Calculated properties

Formula & System & Method & Remark & Quadrupole coupling C_Q of ¹¹⁵In [MHz] & Field-gradient asymmetry η \\
\hline
a-InGaZnO$_4$ (cooling rate 270 K/ps) & In atom (with a share of the trapped electrons; neighbours O at 2.07, 2.09 and 2.21 Å; nearest metal Zn at 2.63 Å; 1.83 Å from the defect) at an O vacancy holding one H (charge -1; as H on metal; the missing O was bonded to 2 In, 1 Ga and 1 Zn; nearest metals Zn at 1.8 Å, In at 1.8 Å, Ga at 1.9 Å, In at 2.7 Å and Ga at 3.3 Å) & HSE06 on r2SCAN geometries & such values missed their lab check, which had only other elements; a learned potential made the glass; it may ionize in a larger cell; metals trap two of the electrons, and in HSE06 such forms are almost never as stable as charge +1; includes a lasting rearrangement of the glass & -372 & 0.58 \\